Relaxed structures from a DFT study of these cases:
- a 2-atom Ni cluster on 4H-SiC(0001), with one H on each top Si atom
- a single Ni adatom on 4H-SiC(0001), with one H on each top Si atom
- a 3-atom Ni cluster on 4H-SiC(0001), with one H on each top Si atom

They can include metastable forms and reference structures, such as a clean host or a free molecule. Learned potentials proposed many of the starting structures, and made any amorphous part.

A slab (C48H24Ni3Si48), relaxed in r2SCAN+rVV10 with the first 36 atoms held:
123
Lattice="10.6518 0 0 -5.3259 9.2248 0 0 0 29.3" pbc="T T F"
H 0 0 2
H 5.326 0 2
H 2.663 1.537 2
H 7.989 1.537 2
H 0 3.075 2
H 5.326 3.075 2
H -2.663 4.612 2
H 2.663 4.612 2
H 0 6.15 2
H 5.326 6.15 2
H -2.663 7.687 2
H 2.663 7.687 2
C 0 0 3.098
C 5.326 0 3.098
C 2.663 1.537 3.098
C 7.989 1.537 3.098
C 0 3.075 3.098
C 5.326 3.075 3.098
C -2.663 4.612 3.098
C 2.663 4.612 3.098
C 0 6.15 3.098
C 5.326 6.15 3.098
C -2.663 7.687 3.098
C 2.663 7.687 3.098
Si 3.551 0 3.729
Si 8.876 0 3.729
Si 0.888 1.537 3.729
Si 6.214 1.537 3.729
Si -1.775 3.075 3.729
Si 3.551 3.075 3.729
Si 0.888 4.612 3.729
Si 6.214 4.612 3.729
Si -1.775 6.15 3.729
Si 3.551 6.15 3.729
Si -4.438 7.687 3.729
Si 0.888 7.687 3.729
C 8.878 0.001 5.619
C 0.889 1.535 5.616
C 6.213 1.537 5.619
C 3.552 3.072 5.615
C 8.871 3.074 5.615
C 0.888 4.614 5.611
C 6.21 4.612 5.619
C -1.778 6.149 5.617
C 3.552 6.154 5.616
C -4.437 7.685 5.619
C 0.89 7.689 5.618
C -1.771 9.22 5.618
Si 2.666 1.53 6.24
Si 7.985 1.534 6.249
Si -0.004 3.075 6.232
Si 5.325 3.072 6.25
Si 2.666 4.613 6.234
Si 7.983 4.61 6.245
Si -0.002 6.15 6.238
Si -2.664 7.686 6.249
Si 2.664 7.69 6.25
Si -5.324 9.221 6.248
Si 5.324 6.15 6.251
Si 0.004 9.223 6.253
C 5.332 -0.001 8.145
C 2.667 1.527 8.12
C 7.986 1.533 8.136
C -0.006 3.078 8.105
C 5.326 3.071 8.137
C 2.666 4.613 8.108
C 7.979 4.609 8.128
C 5.322 6.149 8.14
C -0.003 6.152 8.117
C -2.665 7.686 8.137
C 2.664 7.689 8.139
C -5.323 9.219 8.135
Si -0.885 1.539 8.746
Si 1.775 3.073 8.714
Si -0.895 4.617 8.741
Si 1.774 6.143 8.743
Si 4.437 1.535 8.775
Si 7.101 3.069 8.776
Si 4.435 4.607 8.77
Si 7.097 6.147 8.772
Si -0.888 7.686 8.767
Si 4.436 7.684 8.781
Si -3.549 9.224 8.775
Si 1.78 9.222 8.794
C 9.758 1.538 10.599
C 1.786 3.066 10.565
C -0.91 4.639 10.631
C 1.776 6.157 10.602
C 4.434 1.536 10.672
C 7.104 3.068 10.68
C 4.448 4.601 10.67
C 7.095 6.149 10.663
C -0.892 7.693 10.662
C 4.439 7.684 10.695
C -3.544 9.223 10.69
C 1.782 9.223 10.724
Si 0.009 3.133 11.216
Si -0.011 6.151 11.24
Si 0.005 0.01 11.269
Si 5.314 0 11.304
Si 2.649 1.566 11.265
Si 8.021 1.55 11.283
Si 5.327 3.068 11.296
Si 2.667 4.572 11.262
Si 7.986 4.615 11.286
Si 5.326 6.139 11.3
Si -2.662 7.678 11.291
Si 2.657 7.653 11.288
Ni -0.579 1.668 12.679
Ni 1.627 5.785 12.708
H 8.224 1.595 12.832
H 2.643 1.76 12.798
H 5.332 3.063 12.785
Ni 1.497 3.251 12.836
H -2.649 4.63 12.773
H 5.345 6.133 12.789
H 0.013 6.261 12.84
H 2.576 7.434 12.828
H -2.653 7.665 12.781
H -0.047 9.22 12.793
H 10.55 0.041 12.864
H 0.336 2.411 13.719
H 1.488 4.591 13.746

A slab (C48H24Ni3Si48), relaxed in r2SCAN+rVV10 with the first 36 atoms held:
123
Lattice="10.6518 0 0 -5.3259 9.2248 0 0 0 29.3" pbc="T T F"
H 0 0 2
H 5.326 0 2
H 2.663 1.537 2
H 7.989 1.537 2
H 0 3.075 2
H 5.326 3.075 2
H -2.663 4.612 2
H 2.663 4.612 2
H 0 6.15 2
H 5.326 6.15 2
H -2.663 7.687 2
H 2.663 7.687 2
C 0 0 3.098
C 5.326 0 3.098
C 2.663 1.537 3.098
C 7.989 1.537 3.098
C 0 3.075 3.098
C 5.326 3.075 3.098
C -2.663 4.612 3.098
C 2.663 4.612 3.098
C 0 6.15 3.098
C 5.326 6.15 3.098
C -2.663 7.687 3.098
C 2.663 7.687 3.098
Si 3.551 0 3.729
Si 8.876 0 3.729
Si 0.888 1.537 3.729
Si 6.214 1.537 3.729
Si -1.775 3.075 3.729
Si 3.551 3.075 3.729
Si 0.888 4.612 3.729
Si 6.214 4.612 3.729
Si -1.775 6.15 3.729
Si 3.551 6.15 3.729
Si -4.438 7.687 3.729
Si 0.888 7.687 3.729
C 3.552 0.002 5.616
C 0.889 1.539 5.615
C 6.215 1.539 5.619
C -1.773 3.071 5.619
C 3.553 3.081 5.618
C 0.889 4.611 5.619
C 6.216 4.611 5.617
C -1.772 6.146 5.615
C 3.548 6.151 5.619
C 0.885 7.688 5.619
C 6.212 7.686 5.611
C 3.546 9.223 5.616
Si 5.327 0.004 6.248
Si 10.648 0.001 6.235
Si 2.667 1.544 6.24
Si 5.327 3.075 6.25
Si -2.659 4.608 6.245
Si 0.003 6.147 6.249
Si 5.325 6.148 6.239
Si -2.663 7.684 6.232
Si 7.989 1.535 6.252
Si 0.001 3.075 6.25
Si 2.661 4.616 6.254
Si 2.658 7.687 6.25
C 5.327 0.005 8.135
C 10.648 0.002 8.109
C 2.668 1.546 8.12
C 7.99 1.534 8.141
C 0.002 3.076 8.139
C 5.327 3.074 8.137
C -2.657 4.606 8.129
C 2.659 4.618 8.146
C 0.004 6.149 8.136
C 5.324 6.147 8.118
C -2.664 7.681 8.105
C 2.659 7.687 8.139
Si 1.775 0.002 8.713
Si 7.099 6.141 8.742
Si -0.892 7.688 8.746
Si 4.443 7.69 8.746
Si 7.103 -0.001 8.783
Si -0.883 1.536 8.773
Si 4.436 1.539 8.774
Si 1.776 3.075 8.775
Si 7.103 3.072 8.773
Si -0.885 4.614 8.777
Si 4.437 4.612 8.768
Si 1.773 6.155 8.794
C 1.778 0.014 10.563
C 7.089 6.117 10.632
C -0.886 7.681 10.599
C 4.431 7.684 10.606
C 7.103 0.002 10.696
C -0.883 1.55 10.674
C 4.435 1.544 10.69
C 1.778 3.072 10.673
C 7.104 3.07 10.664
C -0.885 4.618 10.681
C 4.434 4.606 10.662
C 1.772 6.156 10.725
Si 5.33 6.139 11.241
Si -2.719 7.667 11.218
Si 0.037 0.024 11.267
Si 5.314 0 11.269
Si 2.645 1.51 11.266
Si 7.998 1.543 11.302
Si 0.005 3.08 11.298
Si 5.332 3.08 11.291
Si 2.669 4.602 11.305
Si 7.987 4.608 11.287
Si -0.028 6.171 11.283
Si 2.694 7.699 11.288
Ni 4.843 7.741 12.714
Ni -1.155 7.891 12.68
H 2.478 1.409 12.798
H 7.992 1.562 12.791
H 0.007 3.087 12.787
H 5.338 3.094 12.781
H 2.691 4.577 12.795
H 7.966 4.615 12.774
H 5.222 6.1 12.839
H -0.171 6.324 12.832
H 2.917 7.733 12.825
Ni -3.558 8.895 12.845
H 0.012 9.122 12.864
H -2.253 8.31 13.726
H -4.71 8.211 13.754

A slab (C48H24Ni3Si48), relaxed in r2SCAN+rVV10 with the first 36 atoms held:
123
Lattice="10.6518 0 0 -5.3259 9.2248 0 0 0 29.3" pbc="T T F"
H 0 0 2
H 5.326 0 2
H 2.663 1.537 2
H 7.989 1.537 2
H 0 3.075 2
H 5.326 3.075 2
H -2.663 4.612 2
H 2.663 4.612 2
H 0 6.15 2
H 5.326 6.15 2
H -2.663 7.687 2
H 2.663 7.687 2
C 0 0 3.098
C 5.326 0 3.098
C 2.663 1.537 3.098
C 7.989 1.537 3.098
C 0 3.075 3.098
C 5.326 3.075 3.098
C -2.663 4.612 3.098
C 2.663 4.612 3.098
C 0 6.15 3.098
C 5.326 6.15 3.098
C -2.663 7.687 3.098
C 2.663 7.687 3.098
Si 3.551 0 3.729
Si 8.876 0 3.729
Si 0.888 1.537 3.729
Si 6.214 1.537 3.729
Si -1.775 3.075 3.729
Si 3.551 3.075 3.729
Si 0.888 4.612 3.729
Si 6.214 4.612 3.729
Si -1.775 6.15 3.729
Si 3.551 6.15 3.729
Si -4.438 7.687 3.729
Si 0.888 7.687 3.729
C 3.554 0.004 5.61
C 0.888 1.536 5.62
C 6.217 1.543 5.619
C -1.771 3.068 5.619
C 3.555 3.08 5.619
C 0.891 4.605 5.619
C 6.214 4.613 5.62
C -1.772 6.144 5.61
C 3.544 6.15 5.619
C 0.887 7.687 5.62
C 6.208 7.687 5.61
C 3.543 9.224 5.619
Si 5.329 0.007 6.239
Si 2.668 1.543 6.239
Si -2.658 4.604 6.239
Si 0.003 6.14 6.239
Si 5.317 6.149 6.239
Si -2.663 7.686 6.218
Si 5.317 9.223 6.239
Si 7.988 1.536 6.258
Si 0.001 3.07 6.256
Si 5.327 3.077 6.256
Si 2.663 4.611 6.258
Si 2.659 7.686 6.256
C 5.33 0.01 8.118
C 2.67 1.546 8.118
C -2.656 4.6 8.119
C 0.004 6.136 8.119
C 5.312 6.149 8.119
C -2.664 7.685 8.081
C 5.313 9.222 8.119
C 7.988 1.536 8.153
C 0.001 3.07 8.151
C 5.327 3.077 8.151
C 2.663 4.61 8.153
C 2.658 7.685 8.151
Si 1.771 0.004 8.7
Si 7.097 6.141 8.7
Si -0.881 7.685 8.699
Si 4.438 1.536 8.777
Si 9.765 1.53 8.787
Si 1.778 3.068 8.787
Si 7.104 3.077 8.787
Si -0.889 4.61 8.778
Si 4.439 4.615 8.787
Si 1.769 6.146 8.787
Si 4.437 7.685 8.778
Si 1.769 9.223 8.787
C 1.765 0.018 10.544
C 7.09 6.13 10.544
C -0.867 7.687 10.544
C 7.09 0 10.695
C 4.439 1.538 10.689
C 9.768 1.525 10.696
C 1.781 3.064 10.695
C 7.108 3.083 10.697
C -0.888 4.611 10.691
C 4.442 4.622 10.697
C 1.763 6.147 10.696
C 4.437 7.686 10.691
Si -2.663 7.686 11.098
Si 2.658 1.5 11.274
Si 7.988 1.537 11.313
Si 0.003 3.069 11.31
Si 5.328 3.078 11.31
Si 2.663 4.611 11.313
Si -2.67 4.65 11.275
Si -0.03 6.174 11.273
Si 5.362 6.162 11.274
Si 2.657 7.687 11.309
Si -5.29 9.21 11.274
Si -0.029 9.201 11.273
Ni -3.405 6.403 12.732
Ni -1.174 7.687 12.728
Ni -3.407 8.978 12.726
H 2.577 1.356 12.848
H 7.987 1.536 12.803
H -0.003 3.079 12.8
H 5.322 3.067 12.8
H 2.662 4.611 12.803
H -2.755 4.795 12.848
H 5.53 6.16 12.847
H -0.113 6.317 12.847
H 2.668 7.686 12.799
H -0.114 9.058 12.847
H -5.124 9.21 12.848
H -2.661 7.69 13.649

A slab (C48H24Ni3Si48), relaxed in PBEsol with the first 36 atoms held:
123
Lattice="10.6518 0 0 -5.3259 9.2248 0 0 0 29.3" pbc="T T F"
H 0 0 2
H 5.326 0 2
H 2.663 1.537 2
H 7.989 1.537 2
H 0 3.075 2
H 5.326 3.075 2
H -2.663 4.612 2
H 2.663 4.612 2
H 0 6.15 2
H 5.326 6.15 2
H -2.663 7.687 2
H 2.663 7.687 2
C 0 0 3.098
C 5.326 0 3.098
C 2.663 1.537 3.098
C 7.989 1.537 3.098
C 0 3.075 3.098
C 5.326 3.075 3.098
C -2.663 4.612 3.098
C 2.663 4.612 3.098
C 0 6.15 3.098
C 5.326 6.15 3.098
C -2.663 7.687 3.098
C 2.663 7.687 3.098
Si 3.551 0 3.729
Si 8.876 0 3.729
Si 0.888 1.537 3.729
Si 6.214 1.537 3.729
Si -1.775 3.075 3.729
Si 3.551 3.075 3.729
Si 0.888 4.612 3.729
Si 6.214 4.612 3.729
Si -1.775 6.15 3.729
Si 3.551 6.15 3.729
Si -4.438 7.687 3.729
Si 0.888 7.687 3.729
C 3.552 0.002 5.617
C 0.89 1.54 5.616
C 6.215 1.54 5.619
C -1.773 3.07 5.62
C 3.552 3.081 5.62
C 0.89 4.611 5.619
C 6.216 4.61 5.618
C -1.771 6.145 5.615
C 3.547 6.15 5.62
C 0.885 7.688 5.62
C 6.211 7.686 5.611
C 3.545 9.223 5.617
Si 5.328 0.005 6.25
Si 10.649 0.002 6.234
Si 2.667 1.543 6.244
Si -2.658 4.607 6.246
Si 5.325 6.147 6.239
Si -2.664 7.684 6.231
Si 7.988 1.535 6.253
Si 0.002 3.075 6.252
Si 5.326 3.075 6.253
Si 2.661 4.616 6.259
Si 0.004 6.146 6.25
Si 2.657 7.686 6.253
C 5.329 0.007 8.139
C 10.648 0.004 8.109
C 2.668 1.545 8.127
C 7.988 1.533 8.143
C 0.003 3.078 8.142
C 5.325 3.074 8.143
C -2.656 4.603 8.131
C 0.006 6.148 8.138
C 5.323 6.145 8.118
C -2.665 7.679 8.105
C 2.657 7.686 8.143
C 2.658 4.618 8.155
Si 1.775 0 8.716
Si 7.098 6.138 8.739
Si -0.891 7.688 8.74
Si 4.443 7.69 8.741
Si -0.885 1.539 8.77
Si 4.435 1.539 8.784
Si 1.776 3.073 8.784
Si 7.103 3.072 8.777
Si -0.884 4.616 8.783
Si 4.437 4.612 8.774
Si 1.773 6.156 8.808
Si 1.777 9.223 8.79
C 1.776 0.008 10.571
C 7.087 6.108 10.63
C -0.889 7.686 10.59
C 4.437 7.688 10.597
C 7.105 0 10.708
C 4.434 1.546 10.703
C -0.889 1.558 10.669
C 1.779 3.07 10.684
C 7.103 3.069 10.668
C -0.882 4.62 10.688
C 4.433 4.608 10.67
C 1.772 6.16 10.746
Si 0.021 0.032 11.241
Si 5.33 6.141 11.244
Si -2.709 7.652 11.188
Si 5.314 0 11.275
Si 2.644 1.507 11.282
Si 7.995 1.545 11.309
Si 0.006 3.081 11.306
Si 5.334 3.084 11.3
Si 2.669 4.602 11.319
Si 7.99 4.604 11.293
Si -0.033 6.178 11.297
Si 2.706 7.701 11.304
Ni 4.787 7.745 12.683
Ni -1.125 7.852 12.65
Ni -3.558 8.949 12.743
H 2.446 1.389 12.843
H 8 1.568 12.81
H 0.002 3.079 12.807
H 5.345 3.103 12.803
H 2.696 4.566 12.821
H 7.964 4.615 12.793
H 5.235 6.142 12.868
H -0.213 6.347 12.876
H 2.975 7.755 12.869
H -0.023 9.106 12.895
H -2.316 8.262 13.637
H -4.736 8.307 13.681

A slab (C48H24Ni3Si48), relaxed in rev-vdW-DF2 with the first 36 atoms held:
123
Lattice="10.6518 0 0 -5.3259 9.2248 0 0 0 29.3" pbc="T T F"
H 0 0 2
H 5.326 0 2
H 2.663 1.537 2
H 7.989 1.537 2
H 0 3.075 2
H 5.326 3.075 2
H -2.663 4.612 2
H 2.663 4.612 2
H 0 6.15 2
H 5.326 6.15 2
H -2.663 7.687 2
H 2.663 7.687 2
C 0 0 3.098
C 5.326 0 3.098
C 2.663 1.537 3.098
C 7.989 1.537 3.098
C 0 3.075 3.098
C 5.326 3.075 3.098
C -2.663 4.612 3.098
C 2.663 4.612 3.098
C 0 6.15 3.098
C 5.326 6.15 3.098
C -2.663 7.687 3.098
C 2.663 7.687 3.098
Si 3.551 0 3.729
Si 8.876 0 3.729
Si 0.888 1.537 3.729
Si 6.214 1.537 3.729
Si -1.775 3.075 3.729
Si 3.551 3.075 3.729
Si 0.888 4.612 3.729
Si 6.214 4.612 3.729
Si -1.775 6.15 3.729
Si 3.551 6.15 3.729
Si -4.438 7.687 3.729
Si 0.888 7.687 3.729
C 3.552 0.002 5.623
C 0.889 1.539 5.623
C 6.215 1.539 5.626
C -1.773 3.071 5.627
C 3.553 3.081 5.625
C 0.889 4.611 5.626
C 6.216 4.61 5.625
C -1.772 6.146 5.622
C 3.548 6.15 5.626
C 0.885 7.687 5.627
C 6.212 7.686 5.619
C 3.546 9.223 5.623
Si 10.648 0.001 6.248
Si -2.663 7.684 6.246
Si 5.327 0.003 6.262
Si 2.667 1.543 6.254
Si 7.989 1.535 6.266
Si 0.001 3.075 6.265
Si 5.327 3.075 6.264
Si -2.659 4.609 6.26
Si 2.661 4.615 6.268
Si 0.003 6.147 6.263
Si 5.325 6.148 6.253
Si 2.659 7.687 6.264
C 10.647 0.003 8.129
C 2.668 1.547 8.14
C 5.324 6.146 8.14
C -2.664 7.68 8.127
C 5.328 0.005 8.156
C 7.99 1.534 8.161
C 0.001 3.076 8.16
C 5.327 3.074 8.158
C -2.658 4.606 8.151
C 2.659 4.617 8.166
C 0.004 6.148 8.157
C 2.659 7.687 8.159
Si 1.775 0.001 8.736
Si 7.103 -0.001 8.808
Si -0.884 1.536 8.799
Si 4.436 1.539 8.801
Si 1.775 3.074 8.802
Si 7.103 3.072 8.801
Si -0.886 4.614 8.804
Si 4.437 4.611 8.795
Si 7.099 6.142 8.771
Si 1.774 6.154 8.82
Si -0.892 7.688 8.771
Si 4.443 7.689 8.77
C 1.778 0.013 10.596
C -0.888 7.683 10.636
C 4.433 7.685 10.64
C 7.104 0.002 10.726
C -0.884 1.549 10.707
C 4.435 1.544 10.723
C 1.777 3.072 10.707
C 7.103 3.07 10.699
C -0.886 4.617 10.714
C 4.433 4.605 10.695
C 7.09 6.12 10.669
C 1.773 6.155 10.756
Si 0.036 0.021 11.305
Si 5.317 0.001 11.309
Si 2.645 1.51 11.306
Si 7.997 1.543 11.344
Si 0.005 3.079 11.34
Si 5.332 3.08 11.334
Si 2.668 4.601 11.347
Si 7.987 4.609 11.331
Si 5.329 6.138 11.284
Si -0.026 6.169 11.323
Si -2.715 7.673 11.257
Si 2.693 7.698 11.326
H 2.483 1.413 12.85
H 7.992 1.559 12.842
H 0.006 3.087 12.838
H 5.335 3.094 12.833
H 2.688 4.576 12.846
H 7.967 4.614 12.828
Ni 4.823 7.741 12.783
Ni -1.145 7.883 12.751
H 5.229 6.087 12.89
H -0.157 6.312 12.884
H 2.904 7.732 12.876
Ni -3.56 8.901 12.918
H 0.025 9.14 12.912
H -4.723 8.221 13.831
H -2.263 8.294 13.804
